Calculated properties

Compound; Functional; Remark; Average volume per atom [Å^3/atom]
double perovskite CuIrSr₂O₆; SevenNet-0 (machine-learned potential); "not the ground state; doubtful: it relaxed to a cell whose proportions differ from the given one's by over 8%"; 12.6